DFT results

Task: estimate the transition-state theory on r2SCAN+rVV10 result for the reaction Ru(cymene)(chd·H)* + H2 → Ru(chd·H)(H2)* + cymene (with the co-reactant's H-H bond parted) on amorphous HfO2 with 6.7 OH per nm², carrying the product of O-H* + Ru(cymene)(chd) → O-Ru(cymene)(chd·H)* (1.19 nm² cell, gas at 10 Pa) (remark: not checked against measurements; a lower path may exist; a structure isn't fully relaxed; crowded by its periodic images; one patch of a glass that a learned potential made; the saddle may be that of another motion; with estimated vibrations).
Answer: log10(net TOF / s⁻¹) at 150 °C, without competing reactions -11.4, log10(net TOF / s⁻¹) at 250 °C, without competing reactions -8.4, log10(net TOF / s⁻¹) at 350 °C, without competing reactions -6.4 and log10(net TOF / s⁻¹) at 450 °C, without competing reactions -5.0